Calculated properties

1. free-standing (001) slab of tetragonal (P42/nmc) HfO2 with 6 cation layers, Miller indices referred to a 3.6 × 3.6 × 5.2 Å cell, 3 H2O adsorbed per 25 Å² surface cell on each side: LDA on r²SCAN+rVV10 geometries (remark: not checked against measurements) parent-crystal ΔE vs. bulk monoclinic (P21/c) 114.6 meV per cation